Relaxed structures from a DFT study of Pt on Ge's site in GeSi3 (P-4m2)

They can include metastable forms and reference structures, such as a clean host or a free molecule. Learned potentials proposed many of the starting structures, and made any amorphous part.

A periodic cell (Ge23PtSi72, charge +1, atomic moments summing to 0.5 μB), relaxed in r2SCAN:
96
Lattice="7.7711 0 -10.9852 3.8855 11.6566 -5.4926 7.7711 3.8855 10.9852" pbc="T T T"
Si 9.722 7.766 -12.393
Si 9.712 11.659 -12.373
Si 13.605 11.659 -12.37
Pt 7.784 0.048 -10.98
Ge 7.771 3.836 -10.983
Ge 11.651 7.775 -10.982
Ge 11.658 11.657 -10.977
Si 7.778 5.804 -9.576
Si 11.657 5.824 -9.59
Si 7.78 9.7 -9.593
Si 11.653 9.715 -9.579
Si 15.539 13.602 -9.587
Si 7.763 1.895 -9.513
Si 5.807 1.95 -8.203
Si 9.727 1.945 -8.209
Si 9.72 5.827 -8.239
Si 9.709 9.708 -8.235
Si 13.599 9.712 -8.243
Si 13.607 13.592 -8.232
Si 5.826 3.9 -6.876
Si 9.714 3.899 -6.882
Si 5.832 7.763 -6.902
Si 9.712 7.765 -6.891
Si 13.599 7.769 -6.906
Si 5.746 11.623 -6.941
Si 13.581 11.648 -6.895
Si 9.678 11.655 -6.903
Ge 7.771 3.882 -5.484
Ge 11.669 3.884 -5.496
Ge 7.769 7.766 -5.492
Ge 11.665 7.766 -5.495
Ge 15.535 11.649 -5.501
Ge 7.704 11.651 -5.495
Ge 11.629 11.651 -5.491
Si 3.89 1.947 -4.09
Si 7.775 1.94 -4.081
Si 7.776 5.825 -4.087
Si 11.656 5.819 -4.091
Si 3.884 5.861 -4.083
Si 7.763 9.711 -4.095
Si 11.658 9.705 -4.094
Si 15.545 9.704 -4.101
Si 3.883 9.8 -4.1
Si 11.652 13.596 -4.096
Si 15.547 13.591 -4.099
Si 13.624 5.831 -2.761
Si 9.713 9.711 -2.759
Si 13.607 9.702 -2.756
Si 9.706 13.591 -2.759
Si 13.601 13.595 -2.76
Si 5.826 1.946 -2.742
Si 5.831 5.837 -2.749
Si 9.723 5.829 -2.744
Si 5.832 9.733 -2.744
Si 17.478 13.618 -2.746
Si 1.946 3.876 -1.398
Si 5.845 3.891 -1.404
Si 9.752 3.884 -1.412
Si 13.691 3.863 -1.428
Si 5.817 7.771 -1.401
Si 9.718 7.775 -1.408
Si 13.604 7.76 -1.404
Si 9.711 11.649 -1.417
Si 13.605 11.648 -1.421
Ge 3.896 3.882 -0.004
Ge 7.801 3.885 -0.001
Ge 11.724 3.88 0.001
Ge 7.775 7.773 -0.01
Ge 11.661 7.766 -0.004
Ge 11.659 11.638 -0.024
Ge 15.54 11.636 -0.014
Ge 7.785 11.651 0.007
Ge 15.532 15.539 0.002
Si 3.87 1.939 1.396
Si 7.77 5.827 1.394
Si 11.67 5.826 1.398
Si 7.773 9.706 1.401
Si 11.655 9.709 1.395
Si 11.659 13.581 1.368
Si 5.828 5.828 2.737
Si 9.719 5.819 2.732
Si 9.717 9.708 2.741
Si 13.594 9.706 2.739
Si 9.731 13.581 2.723
Si 13.591 13.568 2.714
Si 5.828 3.881 4.072
Si 9.711 3.878 4.078
Si 9.717 7.763 4.075
Si 9.71 11.652 4.082
Ge 7.768 3.878 5.478
Ge 7.773 7.771 5.473
Ge 11.642 7.793 5.497
Ge 11.656 11.71 5.479
Si 7.776 5.828 6.868
Si 9.698 5.834 8.226
Si 9.71 9.711 8.236

A periodic cell (Ge11PtSi36, charge +2), relaxed in HSE06:
48
Lattice="-3.8855 -7.7711 -5.4926 3.8855 -7.7711 5.4926 -7.7711 3.8855 5.4926" pbc="T T T"
Pt -3.872 -7.772 -5.422
Si -5.853 -5.853 -2.743
Si -1.958 -11.647 -1.386
Si -5.821 -7.776 -1.385
Si -1.96 -7.78 -1.386
Si -5.853 -3.889 -1.404
Si -1.987 -3.9 -1.407
Ge -3.894 -11.641 0.014
Ge -3.892 -7.774 0.025
Ge -7.809 -3.893 0.038
Ge -3.915 -3.893 0.01
Si -0.018 -13.568 1.4
Si -3.889 -9.719 1.427
Si -7.763 -5.845 1.408
Si -3.879 -5.832 1.407
Si 0.013 -5.842 1.438
Si -3.889 -1.953 1.402
Si -0.013 -1.99 1.399
Si -7.763 -1.929 1.401
Si 0.008 -9.698 1.452
Si -9.711 -5.813 2.73
Si -5.819 -5.821 2.746
Si -9.709 -1.976 2.724
Si -5.827 -1.956 2.741
Si -1.961 -1.928 2.745
Si -5.857 -9.689 2.759
Si -1.945 -9.717 2.765
Si -1.936 -5.822 2.752
Si -5.889 -11.649 4.112
Si -5.792 -7.756 4.09
Si -1.905 -7.766 4.088
Si 2.016 -7.761 4.141
Si -5.825 -3.888 4.089
Si -1.933 -3.886 4.091
Si -5.817 -0.017 4.079
Ge -7.779 -0.022 5.429
Ge -3.85 -7.773 5.492
Ge 0.032 -7.764 5.542
Ge -7.752 -7.748 5.451
Ge -7.766 -3.888 5.482
Ge -3.884 -3.88 5.484
Ge -3.889 0.001 5.491
Si -3.883 -5.824 6.876
Si -0.02 -5.796 6.917
Si -3.881 -1.945 6.88
Si -5.789 -1.912 8.249
Si -5.788 -5.848 8.253
Si -1.986 -5.842 8.253

A periodic cell (Ge11PtSi36, charge +1, net moment 1 μB), relaxed in HSE06:
48
Lattice="-3.8855 -7.7711 -5.4926 3.8855 -7.7711 5.4926 -7.7711 3.8855 5.4926" pbc="T T T"
Pt -3.871 -7.767 -5.457
Si -1.932 -9.71 -2.725
Si -5.852 -5.831 -2.72
Si -1.936 -11.673 -1.394
Si -5.832 -7.769 -1.386
Si -1.941 -7.77 -1.384
Si -5.884 -3.875 -1.385
Si -1.976 -3.872 -1.389
Ge -3.878 -11.655 0.003
Ge -3.887 -7.764 0.008
Ge -7.877 -3.883 0.009
Ge -3.922 -3.882 0.014
Si -3.874 -9.715 1.396
Si 0.012 -9.74 1.411
Si -7.787 -5.831 1.395
Si -3.886 -5.829 1.405
Si 0.007 -5.808 1.405
Si -7.783 -1.931 1.388
Si -3.884 -1.939 1.402
Si -0.008 -13.648 1.467
Si -0.009 -1.893 1.462
Si -5.843 -9.694 2.704
Si -1.934 -9.725 2.746
Si -5.837 -5.827 2.736
Si -1.933 -5.826 2.743
Si -5.84 -1.942 2.729
Si -9.7 -1.944 2.763
Si -1.964 -1.94 2.771
Si -5.945 -11.653 4.026
Si -5.805 -7.779 4.07
Si -1.874 -7.777 4.074
Si 2.073 -7.772 4.054
Si -5.833 -3.885 4.072
Si -1.934 -3.9 4.096
Si -5.842 0.004 4.068
Ge -7.747 -7.838 5.473
Ge -3.843 -7.787 5.455
Ge 0.1 -7.776 5.494
Ge -7.762 -3.887 5.491
Ge -3.892 -3.889 5.474
Ge -3.906 0.012 5.478
Ge -7.781 0.064 5.47
Si -3.885 -5.847 6.847
Si 0.009 -5.824 6.888
Si -3.887 -1.938 6.851
Si -5.798 -5.859 8.213
Si -1.964 -5.848 8.197
Si -5.801 -1.918 8.212

A periodic cell (Ge11PtSi36), relaxed in HSE06:
48
Lattice="-3.8855 -7.7711 -5.4926 3.8855 -7.7711 5.4926 -7.7711 3.8855 5.4926" pbc="T T T"
Pt -3.88 -7.754 -5.47
Si -3.882 -5.958 -3.949
Si -1.926 -9.722 -2.683
Si -5.851 -5.811 -2.688
Si -1.922 -5.796 -2.681
Si -1.914 -11.699 -1.391
Si -5.842 -7.762 -1.372
Si -1.921 -7.761 -1.375
Si -5.918 -3.862 -1.357
Si -1.964 -3.84 -1.362
Ge -3.862 -11.669 0.003
Ge -3.879 -7.752 0.005
Ge -7.948 -3.874 -0.007
Ge -3.931 -3.869 0.025
Ge -0.007 -3.74 0.022
Si 0.01 -9.78 1.381
Si -3.862 -9.71 1.379
Si -7.811 -5.818 1.395
Si -3.889 -5.823 1.413
Si -0.002 -5.775 1.381
Si -7.804 -1.935 1.39
Si -3.871 -1.926 1.412
Si 0.001 -1.797 1.524
Si -5.833 -9.703 2.668
Si -1.927 -9.731 2.743
Si -5.853 -5.834 2.734
Si -1.928 -5.828 2.746
Si -5.848 -1.93 2.725
Si -1.957 -1.947 2.804
Si -6.012 -11.662 3.967
Si 2.134 -7.784 3.975
Si -5.819 -7.8 4.06
Si -1.846 -7.785 4.075
Si -5.839 -3.884 4.065
Si -1.936 -3.91 4.112
Si -5.864 0.024 4.064
Ge -3.84 -7.802 5.433
Ge -7.741 -7.921 5.505
Ge 0.17 -7.791 5.458
Ge -7.757 -3.887 5.507
Ge -3.902 -3.898 5.475
Ge -3.923 0.023 5.475
Si -3.885 -5.87 6.83
Si -3.895 -1.931 6.837
Si 0.038 -5.852 6.869
Si -5.813 -5.868 8.18
Si -1.943 -5.851 8.157
Si -5.818 -1.925 8.185

A periodic cell (Ge11PtSi36, charge -1, net moment 1 μB), relaxed in HSE06:
48
Lattice="-3.8855 -7.7711 -5.4926 3.8855 -7.7711 5.4926 -7.7711 3.8855 5.4926" pbc="T T T"
Si -3.886 -6.017 -3.993
Si -1.927 -9.725 -2.702
Si -5.84 -5.813 -2.716
Si -1.938 -5.802 -2.706
Si -1.934 -11.704 -1.415
Si -5.846 -7.762 -1.391
Si -1.923 -7.764 -1.393
Si -5.86 -3.865 -1.377
Si -1.94 -3.836 -1.397
Ge -0.004 -11.825 0.008
Ge -3.882 -7.759 -0.008
Ge 0.003 -7.771 0.009
Ge -7.858 -3.876 -0.037
Ge -3.891 -3.866 0.004
Ge 0.002 -3.724 0.006
Si 0 -9.79 1.361
Si -3.88 -9.715 1.374
Si -7.797 -5.812 1.385
Si -3.896 -5.822 1.395
Si -0.018 -5.758 1.353
Si -7.8 -1.946 1.384
Si -3.873 -1.919 1.393
Si 0.03 -1.749 1.478
Si -5.828 -9.739 2.702
Si -1.936 -9.726 2.729
Si -5.852 -5.84 2.736
Si -1.943 -5.825 2.732
Si -5.843 -1.93 2.723
Si -1.935 -1.936 2.765
Si -5.942 -11.678 4.046
Si 2.029 -7.77 4.003
Si -5.849 -7.809 4.063
Si -1.918 -7.78 4.07
Si -5.84 -3.885 4.066
Si -1.946 -3.897 4.089
Si -5.845 0.026 4.061
Ge -3.887 -7.791 5.449
Ge 0.078 -7.789 5.424
Pt 3.85 -7.76 5.46
Ge -3.899 -3.895 5.479
Ge 0.009 -3.902 5.483
Ge -3.91 0.009 5.487
Si -3.889 -5.857 6.856
Si 0.025 -5.863 6.857
Si -3.899 -1.942 6.867
Si -5.84 -5.834 8.182
Si -1.928 -5.826 8.177
Si -5.858 -1.943 8.18

A periodic cell (Ge11PtSi36, charge -2), relaxed in HSE06:
48
Lattice="-3.8855 -7.7711 -5.4926 3.8855 -7.7711 5.4926 -7.7711 3.8855 5.4926" pbc="T T T"
Si -3.899 -6.101 -4.043
Si -1.943 -9.736 -2.72
Si -5.822 -5.831 -2.731
Si -1.96 -5.821 -2.728
Si -1.942 -11.718 -1.428
Si -5.844 -7.776 -1.392
Si -1.912 -7.776 -1.404
Si -5.797 -3.879 -1.39
Si -1.907 -3.85 -1.419
Ge -0.028 -11.853 0.015
Ge -3.871 -7.768 -0.016
Ge 0.005 -7.781 0.014
Ge -7.754 -3.885 -0.042
Ge -3.848 -3.881 -0.007
Si 0.009 -9.807 1.36
Si -3.878 -9.724 1.369
Si -7.784 -5.815 1.396
Si -3.891 -5.832 1.394
Si -0.014 -5.761 1.354
Si -7.793 -1.964 1.395
Si -3.872 -1.936 1.392
Si 0.031 -1.704 1.433
Si -5.799 -9.773 2.729
Si -1.932 -9.732 2.725
Si 1.923 -9.697 2.718
Si 1.897 -5.875 2.717
Si -1.946 -5.839 2.736
Si -5.834 -1.937 2.735
Si -1.916 -1.943 2.75
Si -5.844 -5.857 2.752
Si -5.836 -11.687 4.106
Si -5.867 -7.83 4.079
Si -1.978 -7.792 4.081
Si 1.958 -7.783 4.088
Si -5.833 -3.893 4.077
Si -1.952 -3.901 4.085
Si -5.819 0.022 4.075
Ge -0.004 -7.809 5.419
Ge -3.923 -7.789 5.484
Ge -3.892 -3.906 5.498
Ge 0.006 -3.917 5.481
Ge -3.891 -0.011 5.517
Ge -7.753 0.16 5.501
Si -3.879 -5.853 6.901
Si 0.023 -5.886 6.854
Si -3.893 -1.965 6.91
Si -1.894 -5.811 8.207
Pt -3.892 -3.894 10.877

A periodic cell (Ge11PtSi36, net moment 2 μB), relaxed in HSE06:
48
Lattice="-3.8855 -7.7711 -5.4926 3.8855 -7.7711 5.4926 -7.7711 3.8855 5.4926" pbc="T T T"
Si -1.937 -9.711 -2.737
Si -5.838 -5.832 -2.739
Si -1.945 -5.832 -2.747
Si -1.95 -11.675 -1.408
Si -5.834 -7.77 -1.397
Si -1.938 -7.77 -1.396
Si -5.82 -3.878 -1.399
Si -1.946 -3.868 -1.41
Ge -3.885 -7.765 0
Ge -7.771 -3.886 -0.005
Ge -3.88 -3.882 0.004
Si -0.014 -13.721 1.426
Si 0.009 -9.751 1.398
Si -3.881 -9.712 1.395
Si -7.774 -5.827 1.398
Si -3.888 -5.829 1.4
Si 0 -5.792 1.39
Si -7.778 -1.943 1.394
Si -3.883 -1.936 1.397
Si 0.012 -1.827 1.42
Si -5.827 -9.726 2.738
Si -1.935 -9.718 2.741
Si -5.835 -5.834 2.747
Si -1.941 -5.821 2.739
Si -5.833 -1.943 2.738
Si -1.94 -1.933 2.746
Si -5.842 -11.665 4.1
Si -5.829 -7.789 4.08
Si -1.945 -7.77 4.079
Si 1.963 -7.761 4.103
Si -5.828 -3.887 4.083
Si -1.942 -3.888 4.087
Si -5.822 0.007 4.075
Ge -7.774 -7.862 5.479
Ge -3.887 -7.776 5.485
Ge 0.003 -7.778 5.478
Ge -7.768 -3.885 5.493
Ge -3.886 -3.887 5.491
Ge -0.001 -3.885 5.493
Ge -3.89 0 5.497
Ge -7.766 0.087 5.47
Si -3.884 -5.834 6.885
Si 0.001 -5.834 6.881
Si -3.887 -1.946 6.89
Si -5.821 -5.827 8.23
Si -1.94 -5.825 8.225
Si -5.832 -1.939 8.223
Pt -3.883 -3.884 10.939

A periodic cell (Ge11PtSi36, charge -2), relaxed in HSE06:
48
Lattice="-3.8855 -7.7711 -5.4926 3.8855 -7.7711 5.4926 -7.7711 3.8855 5.4926" pbc="T T T"
Pt -3.883 -7.759 -5.479
Si -1.958 -9.742 -2.714
Si -5.811 -5.802 -2.727
Si -1.955 -5.778 -2.708
Si -1.917 -11.702 -1.4
Si -5.829 -7.763 -1.41
Si -1.921 -7.76 -1.422
Si -5.872 -3.87 -1.369
Si -1.92 -3.839 -1.377
Ge -0.005 -11.752 0.046
Ge -3.867 -7.756 -0.015
Ge 0 -7.768 0.003
Ge -7.871 -3.869 -0.027
Ge -3.891 -3.867 0.003
Ge 0.004 -3.79 0.053
Si -0.002 -9.751 1.37
Si -3.876 -9.709 1.374
Si -7.807 -5.814 1.391
Si -3.889 -5.821 1.398
Si -0.003 -5.796 1.377
Si -7.805 -1.943 1.399
Si -3.865 -1.923 1.397
Si 0.01 -1.815 1.437
Si 0.014 -13.714 1.452
Si -5.816 -9.734 2.717
Si -1.938 -9.721 2.742
Si -5.85 -5.842 2.738
Si -1.939 -5.84 2.748
Si -5.835 -1.923 2.728
Si -1.924 -1.958 2.765
Si 2.101 -7.791 4.048
Si -5.966 -11.661 4.061
Si -5.854 -7.798 4.081
Si -1.909 -7.787 4.095
Si -5.836 -3.883 4.068
Si -1.954 -3.903 4.1
Si -5.851 0.025 4.08
Ge 0.112 -7.788 5.429
Ge -3.885 -7.783 5.468
Ge -3.903 -3.899 5.497
Ge 0.012 -3.904 5.489
Ge -3.894 0.006 5.483
Si -3.889 -5.855 6.882
Si 0.034 -5.864 6.869
Si -3.891 -1.938 6.88
Si -5.843 -5.825 8.207
Si -1.919 -5.815 8.201
Si -5.841 -1.971 8.216

A periodic cell (Ge11PtSi36, charge +2), relaxed in DD-RSH-CAM:
48
Lattice="-3.8855 -7.7711 -5.4926 3.8855 -7.7711 5.4926 -7.7711 3.8855 5.4926" pbc="T T T"
Pt -3.873 -7.772 -5.421
Si -5.85 -5.852 -2.745
Si -1.957 -11.647 -1.39
Si -5.821 -7.776 -1.392
Si -1.96 -7.781 -1.393
Si -5.857 -3.89 -1.409
Si -1.988 -3.9 -1.413
Ge -3.894 -11.641 0.015
Ge -3.892 -7.775 0.024
Ge -7.814 -3.893 0.037
Ge -3.915 -3.894 0.009
Si -0.018 -13.575 1.399
Si -3.891 -9.719 1.434
Si -7.764 -5.845 1.414
Si -3.879 -5.832 1.413
Si 0.014 -5.84 1.444
Si -3.888 -1.952 1.406
Si -0.013 -1.984 1.398
Si -7.764 -1.929 1.407
Si 0.009 -9.699 1.459
Si -9.715 -5.814 2.729
Si -5.819 -5.822 2.745
Si -9.712 -1.977 2.722
Si -5.827 -1.956 2.74
Si -1.958 -1.928 2.742
Si -5.859 -9.692 2.762
Si -1.945 -9.718 2.765
Si -1.935 -5.821 2.752
Si -5.9 -11.648 4.112
Si -5.791 -7.756 4.085
Si -1.901 -7.766 4.083
Si 2.026 -7.76 4.14
Si -5.825 -3.888 4.083
Si -1.932 -3.886 4.085
Si -5.818 -0.017 4.073
Ge -7.78 -0.021 5.429
Ge -3.847 -7.773 5.492
Ge 0.039 -7.763 5.54
Ge -7.751 -7.749 5.454
Ge -7.766 -3.888 5.482
Ge -3.883 -3.88 5.484
Ge -3.889 0.002 5.491
Si -3.884 -5.823 6.881
Si -0.021 -5.796 6.924
Si -3.881 -1.945 6.885
Si -5.786 -5.845 8.256
Si -1.988 -5.839 8.256
Si -5.788 -1.913 8.252

A periodic cell (Ge11PtSi36, charge +1, net moment 1 μB), relaxed in DD-RSH-CAM:
48
Lattice="-3.8855 -7.7711 -5.4926 3.8855 -7.7711 5.4926 -7.7711 3.8855 5.4926" pbc="T T T"
Pt -3.87 -7.767 -5.456
Si -1.936 -9.71 -2.726
Si -5.85 -5.83 -2.721
Si -1.932 -5.829 -2.732
Si -1.934 -11.672 -1.398
Si -5.832 -7.769 -1.392
Si -1.94 -7.77 -1.391
Si -5.889 -3.875 -1.389
Si -1.977 -3.872 -1.394
Ge -3.877 -11.655 0.004
Ge -3.886 -7.763 0.007
Ge -7.884 -3.883 0.009
Ge -3.925 -3.882 0.014
Si -3.874 -9.714 1.401
Si 0.014 -9.741 1.417
Si -7.789 -5.831 1.401
Si -3.886 -5.829 1.411
Si 0.008 -5.807 1.411
Si -7.785 -1.931 1.393
Si -3.883 -1.938 1.406
Si -0.009 -13.654 1.467
Si -0.01 -1.888 1.462
Si -5.844 -9.696 2.706
Si -1.934 -9.726 2.746
Si -5.838 -5.828 2.736
Si -1.932 -5.826 2.743
Si -5.84 -1.941 2.728
Si -1.962 -1.941 2.769
Si -5.954 -11.653 4.026
Si -5.805 -7.779 4.065
Si -1.869 -7.778 4.069
Si 2.084 -7.772 4.053
Si -5.833 -3.885 4.066
Si -1.934 -3.9 4.091
Si -5.843 0.004 4.062
Ge -7.746 -7.84 5.475
Ge -3.84 -7.787 5.454
Ge 0.108 -7.776 5.492
Ge -7.761 -3.887 5.492
Ge -3.893 -3.89 5.474
Ge -3.906 0.013 5.477
Ge -7.782 0.066 5.47
Si -3.885 -5.848 6.852
Si 0.008 -5.825 6.893
Si -3.887 -1.938 6.856
Si -5.797 -5.857 8.216
Si -1.965 -5.846 8.199
Si -5.8 -1.919 8.214

A periodic cell (Ge11PtSi36), relaxed in DD-RSH-CAM:
48
Lattice="-3.8855 -7.7711 -5.4926 3.8855 -7.7711 5.4926 -7.7711 3.8855 5.4926" pbc="T T T"
Pt -3.879 -7.754 -5.47
Si -3.883 -5.963 -3.949
Si -1.93 -9.722 -2.683
Si -5.849 -5.81 -2.689
Si -1.926 -5.794 -2.682
Si -1.912 -11.699 -1.395
Si -5.842 -7.762 -1.379
Si -1.919 -7.76 -1.382
Si -5.923 -3.861 -1.36
Si -1.966 -3.84 -1.365
Ge -3.861 -11.669 0.003
Ge -3.878 -7.751 0.003
Ge -7.954 -3.873 -0.006
Ge -3.934 -3.869 0.026
Ge -0.008 -3.737 0.023
Si 0.011 -9.782 1.386
Si -3.863 -9.709 1.384
Si -7.813 -5.818 1.4
Si -3.89 -5.823 1.419
Si -0.001 -5.773 1.386
Si -7.806 -1.933 1.395
Si -3.871 -1.925 1.418
Si 0.001 -1.791 1.523
Si -5.834 -9.705 2.669
Si -1.926 -9.732 2.742
Si -5.855 -5.835 2.734
Si -1.928 -5.829 2.746
Si -5.849 -1.929 2.724
Si -1.955 -1.948 2.802
Si -6.018 -11.662 3.966
Si 2.143 -7.785 3.974
Si -5.818 -7.801 4.055
Si -1.84 -7.786 4.069
Si -5.839 -3.884 4.059
Si -1.936 -3.911 4.108
Si -5.866 0.025 4.058
Ge -3.836 -7.803 5.43
Ge -7.74 -7.925 5.507
Ge 0.178 -7.792 5.457
Ge -7.756 -3.887 5.509
Ge -3.903 -3.899 5.476
Ge -3.923 0.023 5.474
Si -3.886 -5.872 6.835
Si -3.895 -1.931 6.842
Si 0.038 -5.853 6.875
Si -5.812 -5.867 8.182
Si -1.943 -5.848 8.157
Si -5.818 -1.927 8.188

A periodic cell (Ge11PtSi36, charge -1, net moment 1 μB), relaxed in DD-RSH-CAM:
48
Lattice="-3.8855 -7.7711 -5.4926 3.8855 -7.7711 5.4926 -7.7711 3.8855 5.4926" pbc="T T T"
Si -3.888 -6.019 -3.991
Si -1.931 -9.726 -2.702
Si -5.84 -5.811 -2.717
Si -1.941 -5.8 -2.707
Si -1.934 -11.705 -1.421
Si -5.846 -7.762 -1.397
Si -1.921 -7.763 -1.399
Si -5.864 -3.863 -1.38
Si -1.941 -3.834 -1.402
Ge -0.005 -11.828 0.008
Ge -3.881 -7.758 -0.01
Ge 0.004 -7.771 0.009
Ge -7.865 -3.875 -0.037
Ge -3.893 -3.867 0.004
Ge 0.002 -3.722 0.005
Si 0 -9.792 1.366
Si -3.881 -9.714 1.379
Si -7.799 -5.812 1.39
Si -3.896 -5.822 1.401
Si -0.018 -5.756 1.358
Si -7.802 -1.944 1.389
Si -3.872 -1.919 1.398
Si 0.028 -1.748 1.48
Si -5.828 -9.741 2.703
Si -1.936 -9.726 2.729
Si -5.853 -5.841 2.736
Si -1.943 -5.826 2.732
Si -5.843 -1.93 2.721
Si -1.934 -1.937 2.764
Si -5.951 -11.678 4.044
Si 2.042 -7.772 4.003
Si -5.85 -7.809 4.058
Si -1.913 -7.78 4.066
Si -5.84 -3.884 4.06
Si -1.946 -3.897 4.084
Si -5.845 0.026 4.055
Ge -3.885 -7.791 5.447
Ge 0.088 -7.79 5.422
Pt 3.853 -7.76 5.467
Ge -3.899 -3.896 5.479
Ge 0.01 -3.902 5.484
Ge -3.91 0.009 5.487
Si -3.889 -5.858 6.861
Si 0.025 -5.864 6.861
Si -3.9 -1.942 6.872
Si -5.84 -5.832 8.182
Si -1.927 -5.824 8.178
Si -5.859 -1.947 8.182

A periodic cell (Ge11PtSi36, net moment 2 μB), relaxed in DD-RSH-CAM:
48
Lattice="-3.8855 -7.7711 -5.4926 3.8855 -7.7711 5.4926 -7.7711 3.8855 5.4926" pbc="T T T"
Si -1.94 -9.711 -2.739
Si -5.837 -5.832 -2.741
Si -1.947 -5.831 -2.749
Si -1.95 -11.676 -1.415
Si -5.834 -7.77 -1.402
Si -1.937 -7.77 -1.403
Si -5.822 -3.878 -1.404
Si -1.947 -3.867 -1.417
Ge -3.884 -7.765 -0.001
Ge -7.775 -3.886 -0.006
Ge -3.88 -3.882 0.003
Si -0.014 -13.724 1.427
Si 0.01 -9.752 1.404
Si -3.882 -9.712 1.401
Si -7.776 -5.827 1.403
Si -3.888 -5.829 1.405
Si 0 -5.79 1.395
Si -7.779 -1.942 1.399
Si -3.882 -1.936 1.401
Si 0.011 -1.824 1.42
Si -5.828 -9.728 2.741
Si -1.935 -9.718 2.742
Si -5.835 -5.834 2.747
Si -1.941 -5.821 2.739
Si -5.833 -1.943 2.737
Si -1.938 -1.933 2.744
Si -5.852 -11.664 4.102
Si -5.83 -7.789 4.076
Si -1.942 -7.771 4.075
Si 1.975 -7.763 4.102
Si -5.828 -3.887 4.078
Si -1.942 -3.888 4.081
Si -5.822 0.008 4.069
Ge -7.775 -7.864 5.479
Ge -3.886 -7.776 5.484
Ge 0.01 -7.778 5.476
Ge -7.767 -3.885 5.493
Ge -3.886 -3.887 5.491
Ge 0 -3.885 5.494
Ge -3.89 0 5.498
Ge -7.767 0.088 5.469
Si -3.883 -5.835 6.891
Si 0.001 -5.834 6.886
Si -3.887 -1.947 6.896
Si -5.82 -5.825 8.231
Si -1.94 -5.821 8.227
Si -5.832 -1.942 8.226
Pt -3.883 -3.884 10.946

A periodic cell (Ge11PtSi36, charge -2, net moment 2 μB), relaxed in DD-RSH-CAM:
48
Lattice="-3.8855 -7.7711 -5.4926 3.8855 -7.7711 5.4926 -7.7711 3.8855 5.4926" pbc="T T T"
Pt -3.88 -7.758 -5.478
Si -1.961 -9.743 -2.714
Si -5.811 -5.802 -2.728
Si -1.957 -5.775 -2.708
Si -1.919 -11.704 -1.405
Si -5.828 -7.764 -1.416
Si -1.918 -7.759 -1.429
Si -5.877 -3.87 -1.372
Si -1.922 -3.837 -1.381
Ge -0.007 -11.755 0.047
Ge -3.865 -7.755 -0.017
Ge 0.002 -7.767 0.002
Ge -7.876 -3.868 -0.025
Ge -3.894 -3.867 0.004
Ge 0.003 -3.786 0.054
Si -0.002 -9.752 1.374
Si -3.877 -9.707 1.379
Si -7.809 -5.814 1.397
Si -3.889 -5.821 1.404
Si -0.003 -5.794 1.382
Si -7.807 -1.94 1.405
Si -3.865 -1.923 1.402
Si 0.01 -1.809 1.44
Si 0.014 -13.718 1.455
Si -5.817 -9.736 2.718
Si -1.938 -9.722 2.742
Si -5.851 -5.843 2.738
Si -1.938 -5.841 2.749
Si -5.836 -1.922 2.727
Si -1.922 -1.959 2.763
Si 2.112 -7.793 4.045
Si -5.97 -11.661 4.058
Si -5.856 -7.8 4.077
Si -1.904 -7.788 4.091
Si -5.834 -3.883 4.061
Si -1.955 -3.904 4.095
Si -5.853 0.026 4.075
Ge 0.121 -7.789 5.427
Ge -3.884 -7.783 5.466
Ge -3.903 -3.9 5.498
Ge 0.011 -3.904 5.49
Ge -3.894 0.007 5.483
Si -3.889 -5.856 6.887
Si 0.034 -5.865 6.873
Si -3.891 -1.937 6.885
Si -5.843 -5.825 8.207
Si -1.919 -5.813 8.202
Si -5.841 -1.974 8.218

A periodic cell (Ge11PtSi36, charge -2), relaxed in DD-RSH-CAM:
48
Lattice="-3.8855 -7.7711 -5.4926 3.8855 -7.7711 5.4926 -7.7711 3.8855 5.4926" pbc="T T T"
Si -3.933 -6.082 -4.022
Si -1.933 -9.721 -2.703
Si -5.836 -5.803 -2.708
Si -1.974 -5.81 -2.723
Si -1.936 -11.699 -1.424
Si -5.843 -7.752 -1.376
Si -1.905 -7.762 -1.391
Si -5.814 -3.853 -1.375
Si -1.913 -3.834 -1.418
Ge -0.026 -11.839 0.03
Ge -3.867 -7.766 0
Ge -7.776 -3.877 -0.034
Ge -3.855 -3.876 -0.001
Si 0.012 -9.786 1.386
Si -3.893 -9.728 1.389
Si -7.787 -5.811 1.403
Si -3.89 -5.825 1.407
Si -0.015 -5.748 1.367
Si -7.805 -1.951 1.399
Si -3.863 -1.922 1.389
Si 0.069 -1.701 1.433
Si -5.816 -9.782 2.749
Si -1.94 -9.714 2.734
Si -1.946 -5.819 2.745
Si 1.893 -5.849 2.721
Si -5.834 -1.927 2.727
Si -1.899 -1.899 2.738
Si -5.848 -5.86 2.751
Si -5.854 -11.722 4.106
Si -5.869 -7.83 4.082
Si -1.968 -7.774 4.082
Si 1.978 -7.743 4.091
Si -5.836 -3.888 4.061
Si -1.95 -3.867 4.069
Si -5.819 0.027 4.068
Ge 0.014 -7.79 5.416
Ge -3.92 -7.774 5.483
Ge -7.754 -3.879 5.513
Ge -3.894 -3.887 5.481
Ge 0.004 -3.902 5.473
Ge -3.897 -0.009 5.521
Ge -7.751 0.163 5.5
Si 0.031 -5.865 6.854
Si -3.881 -5.834 6.896
Si -3.898 -1.959 6.917
Si -5.835 -5.787 8.223
Si -1.891 -5.818 8.189
Pt -3.889 -3.876 10.906
